Within r2SCAN+rVV10//rev-vdW-DF2, Al(CH₃O)I* → Al(CH₃O)* + I* over the clean Al-terminated D023-ZrAl₃(110) surface (remark: the same calculation in rev-vdW-DF2 missed its lab check) is found to have a reaction barrier measured from the adsorbed reactant of 0.55 eV.

Within hybrid DFT (HSE06), Co on Si's site in zinc-blende SiGe (space group F-43m) (an ordered alloy, charge -1, spin 1, about Cs symmetry, nucleus: Co with 4 Ge at 2.36 to 2.41 Å, part of the defect and with the most spin) is found to have an atomic spin population (Voronoi partitioning) of 2.260 electrons, a s-projected spin magnetization within the atom's PAW sphere of 0.017 electrons, an integrated p spin density inside the atomic PAW sphere of 0.044 electrons and a d-orbital spin population in the atom's PAW sphere of 2.084 electrons.